Calculated properties

| Crystal | Symmetry | Method | Remark | Mixing energy relative to BiBr₃ and SbBr₃ in the C2/m structure [meV per atom] |
|---|---|---|---|---|
| BiSbBr₆ | C2, No. 5 | LDA | doubtful: it includes the strain energy of another functional's geometry | 0.289 |